Simulation summary

Compound & Space group & Theory & Remark & Calculated E$_g$ [eV] & experimental value \\
\hline
K$_2$SrCd$_2$O$_4$ & C2/m & HSE06 hybrid DFT & - & 2.73 & - \\
Pr$_2$Co$_3$OsGe$_4$ & P$\bar{4}$m2 & r2SCAN meta-GGA & 4f levels left out & 0.00 & - \\
Cu$_2$HgGeSe$_2$S$_2$ & C2 & HSE06 hybrid DFT & - & 0.76 & - \\
SrCaSn & Pnma & G0W0 with spin-orbit coupling & - & 0.78 & - \\
Cs$_2$PtH$_6$ & Fm$\bar{3}$m & HSE06 hybrid DFT & - & 4.89 & - \\
BaP$_8$ & P$\bar{1}$ & HSE06 hybrid DFT & - & 1.44 & - \\
CuAl$_2$AsSe$_2$ & I$\bar{4}$m2 & r2SCAN meta-GGA & - & 1.15 & - \\
Mg2Al4Si5O18 & Cccm & HSE06 hybrid DFT & - & 6.72 & - \\
Zn$_4$Se$_3$S & P$\bar{4}$3m & HSE06 hybrid DFT & - & 2.51 & - \\
FeCrTeO$_6$ & Cmmm & r2SCAN meta-GGA & - & 1.05 & - \\
Y2Co7B3 & P6/mmm & r2SCAN meta-GGA & - & 0.00 & - \\
Fe$_3$Co$_4$Si & I4/mmm & r2SCAN meta-GGA & - & 0.00 & - \\
CoPtF6 & R-3 & r2SCAN+U & - & 2.49 & - \\
Ba$_2$Sc$_2$O$_5$ & Ima2 & HSE06 hybrid DFT & - & 4.21 & - \\
Mg6TiO8 & Fm-3m & HSE06 hybrid DFT & - & 5.47 & - \\
gamma-BaAlF$_5$ & - & HSE06 hybrid DFT & - & 9.94 & - \\
YZnGa & P6$_3$/mmc & r2SCAN meta-GGA & - & 0.00 & - \\
SrCa$_5$O$_6$ & C2/m & HSE06 hybrid DFT & - & 5.19 & - \\
Mg$_2$Ta$_2$O$_7$ & P2$_1$/c & HSE06 hybrid DFT & - & 4.94 & - \\
NbRh & P4/mmm & r2SCAN+rVV10 & - & 0.00 & band gap = 0 eV (L1_0, a metal, no gap) \\
La$_2$O$_2$Te & I4/mmm & HSE06 hybrid DFT & - & 2.77 & - \\
LiNbO2 & P63/mmc & DD-RSH-CAM with spin-orbit coupling & - & 2.52 & - \\
orthorhombic MgSiN2 & Pna21 & DD-r2SCANH & - & 6.60 & band gap = 5.6 eV (X-ray emission and absorption) \\
Sc2Se2S & C2/m & HSE06 hybrid DFT & - & 1.45 & - \\